First-principles data

Q: What does r²SCAN, averaged at 300 K, over all directions give for Be2GeSiN4 in Pmn21?
A: The mean hole mass is 1.76 mₑ.

Task: estimate the r2SCAN meta-GGA result for hexagonal LiZrTiTaC2S2 in No. 186.
Answer: density 6.35 g/cm³, energy above competing phases 102 meV/atom, cohesive energy 6.35 eV/atom and states at Fermi level 0.06 per eV per atom

Task: estimate the r2SCAN meta-GGA result for the (120) surface of Ag47BiS24 in Amm2 (remark: perhaps lowered by a distortion).
Answer: surface energy 0.33 J/m2

Task: estimate the r²SCAN+rVV10 result for rhombohedral EuIn31As31S in No. 160.
Answer: volume 28.3 Å³/atom

Q: What does DFT (PBEsol) give for hexagonal V14N15 in No. 187?
A: The density is 6.34 g/cm³, the energy above competing phases is 49 meV/atom and the states at Fermi level is 0.23 per eV per atom.

Q: What does r2SCAN meta-GGA give for the (101) surface of Ba5Sn4O13 in P4/mmm?
A: The surface energy is 1.22 J/m2.

Q: What does r²SCAN+U give for monoclinic AuWSbO6 in No. 15?
A: The shear modulus is 32 GPa and the Young's modulus is 87 GPa.

Q: What does r2SCAN meta-GGA give for hexagonal TaAlB4 in No. 191?
A: The formation energy is -0.38 eV/atom.

Q: What does HSE06 hybrid DFT give for SiSe in C2/m?
A: The computed least direct gap is 1.43 eV and the computed band gap with spin-orbit coupling is 1.43 eV.

Q: What does HSEsol give for monoclinic Cu16Zn7InSn8NTe7Se24 in No. 8?
A: The density is 5.87 g/cm³.

Q: What does r2SCAN meta-GGA give for monoclinic Li2Mg3Ge2Se8 in No. 7?
A: The magnetic moment is 0.00 μB/atom.

Task: estimate the r²SCAN+rVV10 result for orthorhombic SnNb7S16 in No. 51.
Answer: magnetic moment 0.00 μB/atom

Q: What does r2SCAN meta-GGA give for MgZn2As2 in P-3m1?
A: The volume is 19.0 Å³/atom.

Q: What does r2SCAN meta-GGA give for rhombohedral La6ReO12 in No. 148 (remark: the magnetic order is undecided)?
A: The largest atomic moment is 0.45 μB, the magnetisation is 0.04 T and the lead of parallel spins over the best other order is 0.0 meV per magnetic atom.

Q: What does DFT (PBEsol) give for CuPt-type PtAg?
A: The volume is 15.6 Å³/atom.

Q: What does r²SCAN+rVV10 give for monoclinic SiO2 in No. 12?
A: The formation energy is -3.02 eV/atom.
When SiO2 (phase not stated) is measured, the formation enthalpy is -217.7 kcal/mol (298 K, crystalline).

Task: estimate the r2SCAN meta-GGA result for YCoC2 in P41.
Answer: bulk modulus 182 GPa

Task: estimate the HSE06 hybrid DFT result for tetragonal Mn2GeO6 in No. 136.
Answer: computed band gap 2.23 eV

Task: estimate the r²SCAN+rVV10 result for hexagonal Mn3In2Cl8 in No. 186.
Answer: density 3.21 g/cm³ and cohesive energy 3.44 eV/atom

Task: estimate the r²SCANh result for triclinic AgSc31Se32S16 in No. 2.
Answer: volume 23.3 Å³/atom

Task: estimate the r2SCAN meta-GGA result for trigonal Zr4Al4C7 in No. 164.
Answer: magnetic moment 0.00 μB/atom

Q: What does HSE06+D3 give for rhombohedral ZnAlSbSe in No. 160?
A: The formation energy is -0.48 eV/atom.

Task: estimate the r2SCAN meta-GGA result for orthorhombic ZrPdAu2(001) surface in No. 59.
Answer: adsorption energy of whole H2 in r2SCAN -0.34 eV

Q: What does HSE06, as a correction to r²SCAN+rVV10 give for β-HfNBr(0001) surface in No. 166?
A: The ionisation energy by HSE06 at the most stable face is 6.73 eV and the electron affinity by HSE06 is 3.93 eV.